Calculated properties

zinc-blende gallium arsenide, substitutional iridium on the gallium site (IrGa), charge +1, 1 unpaired electron by HSE06 hybrid DFT (remark: rough, as its electronic state depends on the k-points) → on-site spring constant k_min of iridium in the most compliant direction 15.9 eV/Å², middle eigenvalue of the on-site force-constant matrix of Ir 16.1 eV/Å², largest eigenvalue of the on-site force-constant matrix of Ir 16.1 eV/Å²